DFT results

## ZnNi3O4 (C2/m)
DFT-PBE results
maximum magnetic moment on an individual atom: 1.48 μ_B
magnetic polarization J: 0.31 T
energetic preference for ferromagnetism over the lowest-lying alternative ordering: -184 meV per magnetic atom

## BaVSi2O7 (I4/m)
r²SCAN+U results
maximum magnetic moment on an individual atom: 0.70 μ_B
magnetic polarization J: 0.00 T
energetic preference for ferromagnetism over the lowest-lying alternative ordering: -2 meV per magnetic atom